Calculated properties

PBEsol predicts that a sheet of CrOCl (+1% in-plane uniaxial strain perpendicular to the shortest lattice vector) has a valence band maximum below the vacuum level of 5.62 eV. LDA gives a sheet of B2NSb a valence band maximum below the vacuum level of 4.73 eV. HSE06 predicts that a sheet of InSiTe3 (biaxial in-plane strain ε = +3%) has a valence band maximum below the vacuum level of 5.90 eV. vdW-DF-cx gives a sheet of ordered GeSe0.5Te0.5 (remark: doubtful) a valence band maximum below the vacuum level of 4.43 eV. HISS predicts that a sheet of ordered W0.5Mo0.5S1.5Se0.5 (+2% in-plane uniaxial strain perpendicular to the shortest lattice vector) (remark: doubtful) has a valence band maximum below the vacuum level of 6.51 eV. PBEsol gives a sheet of ordered PbS0.5Se0.5 (biaxial in-plane strain ε = -0.8%) (remark: doubtful) a valence band maximum below the vacuum level of 4.21 eV. LDA gives a sheet of MgCl2 (+1% biaxial strain in its plane) a valence band maximum below the vacuum level of 8.39 eV. BLYP+D3(BJ) gives a sheet of SnGeBi4Se8 (remark: doubtful) a valence band maximum below the vacuum level of 5.42 eV. PBEsol gives a sheet of ordered SnSe0.5Te0.5 (biaxial in-plane strain ε = +2.4%) a valence band maximum below the vacuum level of 4.26 eV. HSE06@PBE gives a sheet of InGaSSe (-0.75% biaxial strain in its plane) a valence band maximum below the vacuum level of 5.87 eV. HSE06 gives a sheet of YTeCl (remark: doubtful) a valence band maximum below the vacuum level of 6.58 eV. PBEsol+D3(BJ) gives a sheet of In3Ga3Se4Te2 (remark: doubtful) a valence band maximum below the vacuum level of 5.33 eV. vdW-DF-cx gives a sheet of ordered Sn0.5Ge0.5S2 a valence band maximum below the vacuum level of 6.56 eV. WC predicts that a sheet of GaB3N2P2 (-1% in-plane uniaxial strain perpendicular to the shortest lattice vector) has a valence band maximum below the vacuum level of 5.24 eV. SCAN gives a sheet of InGa2TeSe2 (remark: doubtful) a valence band maximum below the vacuum level of 5.45 eV. HSEsol gives a sheet of ordered CuBr0.5I0.5 (remark: doubtful) a valence band maximum below the vacuum level of 6.00 eV. PBEsol gives a sheet of PbFI (+2% in-plane uniaxial strain perpendicular to the shortest lattice vector) a valence band maximum below the vacuum level of 6.50 eV. HISS gives a sheet of ordered Hf0.75Ti0.25S2 (same cell size and shape as Hf3TiSe8) a valence band maximum below the vacuum level of 7.59 eV. rev-vdW-DF2 gives a sheet of As2Se3 a valence band maximum below the vacuum level of 5.25 eV. PBEsol predicts that a sheet of ScGeBiTe4 (remark: doubtful) has a valence band maximum below the vacuum level of 5.69 eV. r2SCAN gives a sheet of CuCl2 (-1.2% uniaxial strain in its plane, at right angles to a shortest lattice vector) a valence band maximum below the vacuum level of 7.12 eV. HSE06@PBE predicts that a sheet of InS has a valence band maximum below the vacuum level of 6.85 eV. PBEsol gives a sheet of CdBr2 (same cell size and shape as CdCl2) a valence band maximum below the vacuum level of 6.89 eV. r2SCAN+rVV10 gives a sheet of Ti4Se3Te5 (on the lattice of Zr4Se3Te5) (remark: doubtful) a valence band maximum below the vacuum level of 5.10 eV. r2SCAN+rVV10 predicts that a sheet of Hf4Se3Te5 has a valence band maximum below the vacuum level of 4.93 eV. PBEsol gives a sheet of ZrSe3 (biaxial in-plane strain ε = +2.4%) a valence band maximum below the vacuum level of 5.45 eV. PBEsol predicts that a sheet of GeBiSbSe4 has a valence band maximum below the vacuum level of 5.39 eV. r2SCAN predicts that a sheet of CrPS4 has a valence band maximum below the vacuum level of 6.08 eV. HSE12s predicts that a sheet of SnMoS4 has a valence band maximum below the vacuum level of 6.08 eV. HSEsol gives a sheet of SnInBiTe4 (remark: doubtful) a valence band maximum below the vacuum level of 5.38 eV. r2SCAN gives a sheet of ordered GeS1.5Se0.5 a valence band maximum below the vacuum level of 6.13 eV. revTPSS gives a sheet of ordered Sb2S0.5Se0.5Te2 (uniaxial Δa/a0 = +1%, with a the shortest lattice vector) (remark: doubtful) a valence band maximum below the vacuum level of 5.02 eV.